Calculated properties

crystal; system; theory; remark; net Al growth per cycle (300 °C) [atoms/nm²]; net Ni growth per cycle (300 °C) [atoms/nm²]
thermal ALD of NiAl on Al-terminated NiAl(100) using Ni(CO)4, Al(CH3)2Cl and H2 in sequence; doses: 10 Pa for 2 s then 100 Pa for 10 s then 100 Pa for 10 s, with 5 s purges; a mean-field microkinetic model on RPBE//rev-vdW-DF2 (worse than guessing on published processes); "this model missed its lab check; growth from the precursor alone may be false; the model has no sink for the precursor's carbon, so any that stays limits growth; saturation is unsure, as dense layers rebuild the surface; no growth of NiAl, with solid C favoured; that may be false, as this functional puts deposition too far uphill; the precursor alone deposits more if its residues can form a compound"; 0.00; 0.00